DFT results

Formula & Symmetry & System & Theory & Remark & Result \\
\hline
C$_{26}$H$_{16}$O$_{2}$ & P2/c & - & SevenNet-0+D3(BJ) (machine-learned potential) & - & ΔH$_{f}$ -0.09 eV/atom \\
CaFeNiSi2 & I-4m2 & -1% biaxial strain in the (001) plane & WC & - & energy difference ΔE with respect to the unstrained lattice 2.409 meV per atom; average in-plane normal stress (+ tensile, − compressive) -2.570 GPa \\
Ti$_{2}$ZrMoS$_{8}$ & P2/m & -2.25% [100] uniaxial strain & TM & - & computed band gap E$_{g}$ 0.00 eV \\
Ag$_{3}$AuCd$_{2}$O$_{8}$ & P$\bar{1}$ & - & GW (G₀W₀@HSE06) & - & computed minimum direct energy gap 2.634 eV \\
Ir$_{2}$AlB & Cmcm & - & MS1 & doubtful: it includes the strain energy of another functional's geometry & ΔH$_{f}$ -0.53 eV/atom \\
cubic Sr2UMgO6 & #225 & - & PBEsol+U & without LO-TO splitting & ω$_{max}$(Γ) 803 1/cm \\
In4Ga2P3As3 & P-4m2 & - & DFT-r2SCAN & - & bulk modulus K 68 GPa \\
RePt$_{3}$O$_{6}$ & Cmmm & - & MACE-MPA-0 (machine-learned potential) & - & softest optical mode frequency at q = 0 (negative if unstable) -179.2 1/cm \\